compound; space group; case; functional; remark; result
Si–Ge oxidation by HO2⁻(aq) in SiGe modeled as the SiF3-GeH3 cluster; -; explicit solvation by 3 extra waters, 1 molar etchant, oxidation in more than one elementary step; r2SCAN-D4/SMD//B3LYP-D4; this method missed its lab check; "Gibbs free energy of association of the separated reactants into the reactant complex at 25 °C 18.6 kJ mol⁻¹; G(adduct intermediate) − G(separated reactants) at 25 °C -58.1 kJ mol⁻¹; ΔG(TS2) vs. separated reactants (Ge–O forming, Si–Ge and O–O breaking, H transfer, 25 °C) -60.8 kJ mol⁻¹; Gibbs free energy of the product complex relative to the separated reactants at 25 °C -518.0 kJ mol⁻¹"
beta-Si3N4; #176; C dopant on a Si site (C_Si), charge -3, spin 1/2, about C1 symmetry, nucleus: Si with 4 N at 1.71 to 2.13 Å and 1 C at 1.94 Å, 1.94 Å from the atom with the most spin; r2SCAN on HSE06 geometries; this charge is never the stable one; atomic spin population (Voronoi partitioning) -0.008 electrons
wurtzite GaN containing 16.7 at.% gadolinium relative to total cations; -; (0001) epitaxial film, biaxial strain of 0%, alloy modelled by one Ga40Gd8N48 SQS, spatially uniform P reversal passing through hexagonal BN-like layers; r2SCAN; -; Ps along c (ΔP/2) 120.3 μC cm⁻²
amorphous InGaZnO4 of low density (4.75 g/cm³); -; "In atom (neighbours O at 2.05, 2.09, 2.10 and 2.11 Å; nearest metal Ga at 2.96 Å; 2.01 Å from the defect) at an O vacancy (charge +1; the missing O was bonded to 3 In; nearest metals In at 1.8 Å, In at 2.0 Å, In at 2.2 Å, Zn at 3.2 Å and Zn at 3.4 Å)"; LAK on r2SCAN geometries; "a learned potential made the glass; this form is never the stable one in HSE06"; "spin-up minus spin-down s-electron count in the atomic PAW sphere 0.015 electrons; p contribution to the atom's net spin in its projector augmented-wave (PAW) sphere 0.024 electrons; d contribution to the atomic spin moment inside the PAW sphere 0.011 electrons"
amorphous In-Ga oxide (In:Ga = 1:1); -; "In atom (bonded to 5 O and 1 H; to 6 O without the defect; 2.02 Å from the defect) at an O vacancy holding one H (charge -1; as H on metal; the missing O was bonded to 3 In and 1 Ga; nearest metals Ga at 1.7 Å, In at 1.8 Å, In at 2.5 Å, Ga at 3.6 Å and Ga at 3.7 Å)"; r2SCAN; "not checked against measurements; a learned potential made the glass; metals trap two of the electrons, and in HSE06 such forms are almost never as stable as charge +1; without the cell's charged background, about 0.2 eV higher per unit of positive charge; with the core hole its sign may differ"; "ΔEB(In 1s, initial state) with respect to the pristine-film In average -0.19 eV; In 1s binding energy shift without final-state effects, relative to the same atom in the absence of the defect 0.24 eV"
dissociation of adsorbed COOH into adsorbed COH and O on Ru(0001); -; -; optB88-vdW//rev-vdW-DF2; the same calculation in rev-vdW-DF2 missed its lab check; transition-state energy relative to the adsorbed reactant 1.18 eV
monoclinic HfO2; -; Re dopant on a Hf site (Re_Hf), net spin moment: 3 μB for charge -2, 2 μB for charge -3, metastable defect configuration for charge -3; r2SCAN + one-dimensional multiphonon theory with HSE06 coupling; "one charge is never the lowest (negative U); the spin is unsure; one charge would lose its carrier to a band; depends on where the coupling is taken; such values missed their lab check badly, and real capture can be far faster"; electron capture cross section by direct multiphonon emission at 300 K for the defect in charge state -2 1.2e-23 cm²
W(110) with 8.0 F per nm² on its terrace; -; etch step *WO2 + *F → WO2F(g) (the W is an adatom, and takes F from the terrace), 1.13 nm² cell; rev-vdW-DF2//r2SCAN+rVV10; not checked against measurements; "ΔE_rxn (to adsorbed products) -0.03 eV; energy of reaction forming the adsorbed product, lowest-energy structure found -0.34 eV"
dissociation of MoCl2I into MoClI and Cl in the gas phase; -; -; ωB97M-V//ωB97X-D3(BJ); not checked against measurements; D_0 3.87 eV
polar orthorhombic ZrO2 (space group 29) with cation-site Mg at 3.12% and compensating O vacancies on 1.56% of the O sublattice; -; (001) thin film, in-plane biaxial strain -2%, one Zr31MgO63 quasirandom supercell, homogeneous ferroelectric switching along the Pbcm path in which O²⁻ penetrates the cation planes; r2SCAN+rVV10; "this method missed its lab check; real films switch at far lower fields"; "Ec,int from the path's maximum slope, forward direction 13.5 MV/cm; intrinsic coercive field from the maximum slope of the switching path, backward 13.5 MV/cm"
a-In–Ga–Zn–O with cation ratio In:Ga:Zn = 1:1:4; -; "In atom (neighbours O at 2.07, 2.10, 2.15, 2.21 and 2.21 Å; nearest metal Zn at 3.04 Å), no defects, quench #2"; r2SCAN; "not checked against measurements; a learned potential made the glass"; ΔEB(In 1s, initial state) with respect to the pristine-film In average 0.12 eV
a-SiO2 with a surface OH coverage of 4.1 per nm²; -; "reaction [C6H4N3]* + HfCp(NMe2)3 → NMe2* + [C6H4N3]Hf(C5H5)(NMe2)2 (HfCp(NMe2)3 = (cyclopentadienyl)tris(dimethylamido)hafnium) at a full inhibitor layer of benzotriazole (bound by benzotriazole + OH* → C6H4N3* + H2O; 2.1 per nm²), A = 1.45 nm², P = 10 Pa"; transition-state theory on rev-vdW-DF2//r2SCAN+rVV10; "not checked against measurements; an unconfirmed saddle; one patch of a glass that a learned potential made; the separated products may be too high; the slab has a lower form; with estimated vibrations"; "log10 of the net rate per site in s⁻¹ at 150 °C, ignoring competing reactions -11.0; log10 of the net rate per site in s⁻¹ at 250 °C, ignoring competing reactions -9.9; log10 of the net rate per site in s⁻¹ at 350 °C, ignoring competing reactions -9.1"
Si(100)-(2×1), with one NH2 and one H on each dimer, and every NH2 on the same side of the row; -; "Cl atom (bonded to Si of the surface; accepting an H bond from N) of reacted SiH2Cl2 (split into ClH4NSi (with NH2 from the slab, with no bond to the surface) and Cl (on Si)), coverage 0.85 per nm²"; PBEsol ΔSCF on r2SCAN+rVV10 geometries; "not checked against measurements; other products may be lower"; Cl 2p3/2 core-level shift with respect to Si-bound Cl in gaseous SiH2Cl2 -3.08 eV
M-phase (P21/c) ZrO2 (111) film with 2 layers of metal ions and vacuum on both sides; -; 4 O replaced by 2 F apiece on each surface per 49 Å² cell; HSE06 on r2SCAN+rVV10 geometries; not checked against measurements; "E_surf (mean of both faces, relative to the crystal and free HF and H2O at 0 K) -0.74 J m-2; formation energy relative to bulk monoclinic P21/c and gas-phase HF and H2O at 0 K -573.2 meV per cation; ΔE_rxn per O exchanged for 2 F (clean-slab reference, HF consumed, H2O formed, negative if favored) -1.515 eV; magnitude of the vacuum-level step across the film 0.00 eV; ΔIP vs. bare film (bulk VBM reference, mean of both surfaces) 2.99 eV"
Se-doped Cu Σ5 (210)[001] symmetric tilt grain boundary (fcc); -; replacing Cu at the most compressed boundary site, coverage of one solute atom per 0.86 nm²; r2SCAN; this method missed its lab check; E_seg vs. substitutional solute in bulk Cu (E_seg < 0: segregation favored) -0.02 eV
bare AlN(000-1)-2×2 surface with Al adatoms; -; "reaction Ga(CH3)3(g) → Ga(CH3)2* + CH3* (dissociative adsorption; Ga(CH3)2 goes to the N rest atom and CH3 to the Al adatom) at an adatom and the nearest rest atom (bare Al and bare N), A = 1.00 nm² per surface cell"; ωB97M-V//r2SCAN+rVV10; not checked against measurements; "E_ads before reaction (negative = bound) -3.02 eV; reaction energy with the separated reactants as the zero of energy, to the product -3.75 eV"
HCl adsorbed on Si-terminated C54-TiSi2(111) precovered with 8.8 Si per nm²; -; 1.36 nm² cell; rev-vdW-DF2; -; d_Cl–H of the adsorbed species 1.32 Å
ML WS2 atop polar ML CuGaP2Se6; -; 2x2 on 1x1, misfit strain in the polar layer, difference between its polarization states, P toward WS2 minus P away; rev-vdW-DF2 with spin-orbit coupling; not checked against measurements; "conduction-band offset shift Δ[Ec(WS2) − Ec(polar layer)] -0.319 eV; change in the average electrostatic potential at the WS2 atoms relative to that at the polar-layer atoms 0.247 V"
bond-breaking step BH3* → BH2* + H* on fluorine-precovered molybdenum (110), 7.1 F nm⁻²; -; in-plane cell area 1.12 nm²; rev-vdW-DF2; "not checked against measurements; the layer rearranges into a higher form than its reference, and a lower one may exist"; surface reaction energy ΔE, each adsorbate in its own cell -0.10 eV
amorphous Al2O3 bearing 7.2 fluorine atoms per square nanometer; -; "surface Al atom (bonded to 2 F and 2 O; 2.4 Å below the surface's top heavy atom)"; HSE06 ΔSCF on r2SCAN+rVV10 geometries; "its lab check passed, but had no case like this; one small patch, and a learned potential made the glass; the surface is metastable, as it has a lower form"; Al 2p3/2 core-level shift with respect to the substrate line 0.76 eV
(21-34) twin plane in WC-type WC; -; -; r2SCAN; not checked against measurements; "W_sep (to plain, relaxed crystal faces) 4.77 J m-2; work of cohesion of the perfect crystal across the grain-boundary planes 8.89 J m-2"
Ba; Im-3m; r2SCAN structure; HSE06; the structure isn't fully relaxed; mean Fermi velocity vF 4.77 ×10⁵ m/s
lead–bismuth neutral-atom pair in isolation; -; spin-polarized (unrestricted), lowest state found; scalar-relativistic r2SCAN; -; "net number of unpaired electrons at 1.1 Å 1; net number of unpaired electrons at 1.2 Å 1; net number of unpaired electrons at 1.3 Å 1; net number of unpaired electrons at 1.4 Å 1; net number of unpaired electrons at 1.5 Å 1; net number of unpaired electrons at 1.6 Å 1"
IrO3* on Ir(211); -; -; r2SCAN+rVV10//rev-vdW-DF2; the same calculation in rev-vdW-DF2 missed its lab check on binding energies; "adsorption free energy in the harmonic approximation at 200 °C and 10 Pa -3.68 eV; adsorption free energy in the harmonic approximation at 300 °C and 10 Pa -3.39 eV; adsorption free energy in the harmonic approximation at 400 °C and 10 Pa -3.11 eV"
electron-induced cleavage of a free RuBr2(CO)4 molecule into neutral RuBr2(CO)3, the CO⁺ fragment ion and 2 outgoing electrons; -; -; ωB97M-V//ωB97X-D3(BJ); not checked against measurements; thermochemical threshold at 0 K 15.48 eV
dissociative electron attachment to gas-phase LaHCl2 yielding Cl⁻ and LaHCl; -; -; r2SCAN-D4//ωB97X-D3(BJ); not checked against measurements; thermochemical threshold at 0 K 1.71 eV
thermal ALD of Al3Ti on Al-terminated Al3Ti(110) from Ti(N(CH3)2)2Cl2, then AlI3, then H2; -; doses: 10 Pa for 2 s then 100 Pa for 10 s then 100 Pa for 10 s, with 5 s purges; a mean-field microkinetic model on rev-vdW-DF2 (worse than guessing on published processes); "this model missed its lab check; growth from the precursor alone may be false; the model has no sink for the precursor's carbon, so any that stays limits growth; saturation is unsure, as dense layers rebuild the surface; no growth of Al3Ti, with solid TiC favoured; that may be false, as this functional puts deposition too far uphill; not yet steady"; "net GPC (Al, 100 °C) -0.013 atoms/nm²; net GPC (Ti, 100 °C) 0.0094 atoms/nm²"
clean (010)-oriented NiSi surface (Pnma convention, b shorter than a and c); -; "F atom (bonded to Si of the surface; one of 3 alike) of reacted ClF3 (split into Cl (on Si) and 3 × F (on Si)), surface coverage 0.89 nm⁻²"; RPBE ΔSCF on r2SCAN+rVV10 geometries; "not checked against measurements; the thin slab distorts; the surface is metastable, as it has a lower form; other products may be lower"; F 1s binding energy shift relative to the average over inequivalent F atoms bonded to Cl in gas-phase ClF3, with the adsorbate-free surface's work function added -3.67 eV
Mo(110)/a-SiO2/Mo(110) stack with 1.8 extra O atoms per nm²; -; "Si atom (bonded to 3 O at 1.66 to 1.72 Å and 1 Mo at 2.63 Å; 2.3 Å into the amorphous SiO2 from the electrode's outer plane) in a stack"; LAK ΔSCF on r2SCAN geometries; "atoms' shifts narrowly missed their lab check; one small model of the interface; the stack has a lower, rebuilt form; the oxide's binding energies are probably too high"; Si 2p binding energy relative to the Fermi level, calibrated to one measured line 102.14 eV
gas-phase reaction AlH2(OEt) → AlH3 + MeCHO; -; -; transition-state theory on ωB97M-V//PBE0-D3(BJ); "not checked against measurements; the saddle lies below the separated products"; "log10 of the first-order rate coefficient at the high-pressure limit, in s⁻¹, at 200 °C -4.6; log10 of the first-order rate coefficient at the high-pressure limit, in s⁻¹, at 300 °C -0.8; log10 of the first-order rate coefficient at the high-pressure limit, in s⁻¹, at 400 °C 1.5"
polar orthorhombic ZrO2 doped with 6.25% Ge (cation-site basis), dopant-ordered by filling adjacent cation planes perpendicular to the Pca2_1 c axis in turn; -; zero stress, Zr30Ge2O64 supercell, homogeneous switching with the polar and spacer layers exchanging roles; r2SCAN+rVV10; "this method missed its lab check; real films switch at far lower fields"; "Ec,int from the path's maximum slope, forward direction 5.1 MV/cm; intrinsic coercive field from the maximum slope of the switching path, backward 7.1 MV/cm"
ligand substitution [La(H2O)9]³⁺ + HO2⁻ → [La(HO2)(H2O)7]²⁺ + 2 H2O in water; -; ligand, in any protonation state: peroxide; r2SCAN-D4/SMD//B3LYP-D4 with 12 explicit outer waters; "the same calculation in ωB97M-V/SMD missed its lab check; the method's mean absolute error on like measurements is 1.9 log units"; binding constant expressed as log10 K at 25 °C 3.8